DFT results

Task: estimate the DFT-PBE result for TiTa8AlC6 (P-6m2, No. 187) (-3% uniaxial strain along [11-20]).
Answer: lattice parameter c 24.86 Å, density 12.84 g/cm3, d_max from Ti to its first coordination shell 3.127 Å and avg. transverse strain εT 0.789 %

Q: What does DFT-PBE give for Li4Cu2GeSb (P-4m2, No. 115) (+1.2% biaxial strain in the (100) plane)?
A: The lattice parameter c is 6.305 Å, the density is 4.885 g/cm3, the average distance from each atom to its closest neighbor is 2.628 Å, the minimum first-shell coordination distance d_min of Ge is 2.583 Å, the d_max from Ge to its first coordination shell is 2.619 Å and the out-of-plane strain ε⊥ for the (100) orientation is -0.421 %.

Task: estimate the DFT-PBE result for Ta2NbN3 (P-6) (-1.5% biaxial strain in the (10-10) plane).
Answer: lattice parameter c 2.878 Å, density 12.13 g/cm3, average distance from each atom to its closest neighbor 2.078 Å, minimum first-shell coordination distance d_min of N 2.032 Å, d_max from N to its first coordination shell 2.176 Å and out-of-plane strain ε⊥ for the (10-10) orientation 1.106 %

Task: estimate the DFT-PBEsol result for Pb2ZrSnO6 (P4mm, No. 99) (-1.5% biaxial strain in the (100) plane).
Answer: lattice parameter c 8.169 Å, density 8.663 g/cm3, average distance from each atom to its closest neighbor 2.130 Å, minimum first-shell coordination distance d_min of Zr 1.992 Å, d_max from Zr to its first coordination shell 2.142 Å and out-of-plane strain ε⊥ for the (100) orientation 1.049 %